Computed values

| crystal | space group | system | functional | remark | result |
|---|---|---|---|---|---|
| AlCoPtTa | No. 99 | - | GGA-PBEsol | - | lowest optical phonon at the zone centre (negative if imaginary) 100.3 cm⁻¹; resistivity from phonons at 300 K (in the basal plane) 16.51 μΩ cm; resistivity from phonons at 300 K (along c) 14.07 μΩ cm; electron-phonon coupling constant λ 0.222; electrons' mean free path at 300 K 10.32 nm |
| wurtzite BP | P63mc | +1.6% uniaxial strain along [11-20], other dimensions held | r²SCAN | - | lowest optical phonon at the zone centre (negative if imaginary) 223.3 cm⁻¹ |
| B₅P₃Sb₂ | No. 160 | - | GGA-PBEsol | - | lowest optical phonon at the zone centre (negative if imaginary) 79.12 cm⁻¹ |
| Ga₂Ni₂Sn | No. 164 | - | CHGNet 0.3.0 (machine-learned potential) | - | lowest optical phonon at the zone centre (negative if imaginary) -48.68 cm⁻¹ |
| Mn3Si4 | I4/mmm | - | HSE | - | lowest optical phonon at the zone centre (negative if imaginary) -128.4 cm⁻¹ |
| In2Ga3P2As3 | R3m | - | PET-OMAD-S (machine-learned potential) | - | lowest optical phonon at the zone centre (negative if imaginary) 35.76 cm⁻¹; mean lattice thermal conductivity at 300 K 14.24 W/(m K); lattice thermal conductivity across the c axis at 300 K 16.47 W/(m K); mean lattice thermal conductivity at 300 K with a single isotope of each element 14.36 W/(m K) |
| As₃In₄N | No. 38 | on the lattice of In4NP3 | PET-MAD-S 1.6 (machine-learned potential) | - | lowest optical phonon at the zone centre (negative if imaginary) 18.90 cm⁻¹ |
| Nb2Ti2GeSi | P4mm | - | HSE | - | lowest optical phonon at the zone centre (negative if imaginary) 90.66 cm⁻¹ |
| KO₂Rb | No. 15 | +1.5% uniaxial strain along [001] | PET-MAD-S 1.6+D3(BJ) (machine-learned potential) | - | lowest optical phonon at the zone centre (negative if imaginary) 65.24 cm⁻¹ |
| InN | No. 216 | -1.6% biaxial strain in the (001) plane | vdW-DF2 | - | lowest optical phonon at the zone centre (negative if imaginary) 411.2 cm⁻¹ |
| chalcopyrite CuGaTe₂ | - | -1.5% uniaxial strain along [110] | MACE-MPA-0+D3(BJ) (machine-learned potential) | - | lowest optical phonon at the zone centre (negative if imaginary) 56.43 cm⁻¹ |
| BiIS | No. 11 | - | vdW-DF-C09 | - | lowest optical phonon at the zone centre (negative if imaginary) 41.22 cm⁻¹ |
| Ag₂CuMg | No. 139 | +1.2% biaxial strain in the (110) plane | EAM (force field) | - | lowest optical phonon at the zone centre (negative if imaginary) 104.4 cm⁻¹ |
| CdCl₄Na₂ | No. 65 | - | r2SCAN+D3(BJ) | - | lowest optical phonon at the zone centre (negative if imaginary) 65.79 cm⁻¹; mean electronic relative permittivity 2.670; long-wavelength refractive index (mean over directions) 1.634 |
| Ga₃InP₄ | No. 6 | at 1.5 GPa | GGA-PBEsol | - | lowest optical phonon at the zone centre (negative if imaginary) 53.22 cm⁻¹ |
| Al2AsBi | C222 | - | GGA-PBEsol | - | lowest optical phonon at the zone centre (negative if imaginary) 46.61 cm⁻¹; mean lattice thermal conductivity at 300 K 11.45 W/(m K); mean lattice thermal conductivity at 300 K with a single isotope of each element 11.45 W/(m K) |
| NPdSc₃ | No. 140 | - | GGA-PBEsol | - | lowest optical phonon at the zone centre (negative if imaginary) -32.56 cm⁻¹ |
| AlGaSe₂ | No. 8 | - | rVV10 | - | lowest optical phonon at the zone centre (negative if imaginary) 51.74 cm⁻¹ |
| Cu₂LaLuO₂Te₂ | No. 99 | on the lattice of LaLuCu2O2Se2 | MACE-MPA-0+D3(BJ) (machine-learned potential) | - | lowest optical phonon at the zone centre (negative if imaginary) 54.62 cm⁻¹ |
| Mn2IrSn | F-43m | - | GGA-PBEsol | not the ground state | lowest optical phonon at the zone centre (negative if imaginary) 132.3 cm⁻¹ |
| MgSeTeZn | No. 9 | - | r²SCAN | - | lowest optical phonon at the zone centre (negative if imaginary) 65.09 cm⁻¹; mean electronic relative permittivity 5.769; long-wavelength refractive index (mean over directions) 2.402 |
| In₂N₄ScY | No. 139 | at 16 GPa | r²SCAN | - | lowest optical phonon at the zone centre (negative if imaginary) 138.2 cm⁻¹ |
| AgLiP₂ | No. 12 | - | PET-MAD-S 1.6 (machine-learned potential) | - | lowest optical phonon at the zone centre (negative if imaginary) 77.48 cm⁻¹ |
| AsB₅N₂P₂ | No. 119 | - | PET-OMat-S (machine-learned potential) | - | lowest optical phonon at the zone centre (negative if imaginary) 164.1 cm⁻¹ |